First-principles data

Task: estimate the PW91 result for ZnAg₂O₂ (space group P2₁/c, no. 14) (remark: doubtful: it includes the strain energy of another functional's geometry).
Answer: heat of formation -0.54 eV/atom

Q: What does PBEsol give for NiPtCo₂Si₄ (space group Pm, no. 6) (under biaxial strain of -0.5% in the (001) plane)?
A: The average volume per atom is 12.3 Å^3/atom.

Task: estimate the r²SCAN result for CdY₂P₂Br₂ (space group R3m, no. 160) (under biaxial strain of +1.5% in the (0001) plane).
Answer: ε_⊥ (normal to the (0001) plane) -1.250 %

Task: estimate the HSE06 result for BaCaTi2O6 (space group Fm-3m) (on the lattice of BaSrTi2O6).
Answer: calculated bandgap energy 3.16 eV

Q: What does MACE-MPA-0 (machine-learned potential) give for AlInO₃ (space group R3c, no. 161) (remark: without LO-TO splitting)?
A: The top zone-centre optical mode is 650 1/cm.

Task: estimate the PBEsol result for magnesium tin nitride (space group I4̄2d, no. 122).
Answer: c13 111.6 GPa, c33 173.1 GPa, c44 95.91 GPa, polycrystalline Poisson's ratio ν (Hill average) 0.301, polycrystalline P-wave velocity 6.390 km/s and isotropic aggregate V_S 3.412 km/s

Task: estimate the PBEsol result for CuAuTi₂Si₄ (space group P4̄m2, no. 115).
Answer: average volume per atom 14.2 Å^3/atom

Q: What does GFN1-xTB (tight binding) give for CSi₇ (space group Cm, no. 8) (under biaxial strain of +1.5% in the (001) plane)?
A: The average volume per atom is 19.2 Å^3/atom.

Q: What does LDA give for an atomically thin sheet of ReWS₄ (ε_xx = +2%, other strain components zero, x ∥ shortest lattice vector)?
A: The vacuum work function is 4.50 eV.

Q: What does PBE give for L10 iron platinum (space group P4/mmm, no. 123)?
A: The softest optical mode frequency at q = 0 (negative if unstable) is 156.2 1/cm.

Q: What does optB86b-vdW give for silver gallium oxide (space group P4/mmm, no. 123)?
A: The mean carrier speed at the Fermi energy is 1.997 10⁵ m/s.

Q: What does PBEsol give for ordered Ba₀.₅Sr₀.₅Cd₂Si₂ (space group Cm, no. 8)?
A: The unit-cell parameter a is 12.18 Å, the length of lattice vector b is 4.536 Å, the lattice constant c is 8.919 Å, the ρ is 5.772 g/cc, the average distance from each atom to its closest neighbor is 2.736 Å and the conventional unit cell angle β is 113.3 °.

Task: estimate the rigid-ion Morse (force field) result for magnesium orthosilicate (space group P3̄m1, no. 164) ((101̄0) plane strained biaxially by +3%, remaining dimensions unchanged).
Answer: softest optical mode frequency at q = 0 (negative if unstable) 90.31 1/cm

Q: What does rVV10 give for γ-InSe (space group R3m) (+1% biaxial strain in the (0001) plane)?
A: The softest optical mode frequency at q = 0 (negative if unstable) is 37.51 1/cm.

Q: What does PBE give for copper(II) sulfide (space group P4₂/mmc, no. 131) (10 GPa)?
A: The calculated bandgap energy is 0.00 eV.

Task: estimate the MACE-MPA-0 (machine-learned potential) result for InGaAl4N6 (space group Cm).
Answer: heat of formation -1.02 eV/atom

Q: What does HSE06@PBE give for AuCsTe (space group Pmma, no. 51)?
A: The calculated min. direct gap is 1.695 eV.

Task: estimate the LDA result for barium copper sulfur fluoride (space group P4/nmm, no. 129) (at the lattice parameters of BaCuSeF) (remark: without LO-TO splitting).
Answer: top zone-centre optical mode 281 1/cm

Task: estimate the PET-OMAD-S (machine-learned potential) result for PtTaSi₂ (space group P4/mmm, no. 123).
Answer: softest optical mode frequency at q = 0 (negative if unstable) 45.42 1/cm

Q: What does PBE give for molybdenum iron boride (space group Pmc2₁, no. 26)?
A: The heat of formation is -0.45 eV/atom.

Task: estimate the PET-OMAD-S (machine-learned potential) result for RbLuAg8Sb4 (space group C2/m).
Answer: heat of formation -0.13 eV/atom

Q: What does GFN1-xTB (tight binding) give for Ge₂Si₉C (space group P3m1, no. 156)?
A: The DOS near E_F (about ±0.4 eV) is 0.154 states/eV per atom.

Task: estimate the WC result for ScYBN₃ (space group Imm2, no. 44).
Answer: conduction-band effective mass 0.45 m₀

Task: estimate the rigid-ion Morse (force field) result for ordered Mg₀.₅Zn₀.₅O (space group P3m1, no. 156) (ε_[112̄0] = -2.25%, uniaxial).
Answer: strain energy E_s 1.835 meV per atom and uniaxial stress (tension positive) -2.244 GPa